When the (100) surface of LaNb2Al4 (I4/mmm) (3.5 Å film) is calculated with hybrid DFT (HSE06), the work function is 4.4 eV.

When Fe2PtNi (100) (I-4m2) (slab thickness = 7.3 Å) is calculated with DFT-PBEsol, the work function is 4.8 eV.

When Zr2Ni2Au (101) (P4/mbm) (slab thickness = 10.4 Å) is calculated with HSE12s, the work function is 3.4 eV.

When AgCu3 (11-20) (R-3m) (slab thickness = 6.6 Å) is calculated with DFT-PBEsol, the work function is 4.4 eV.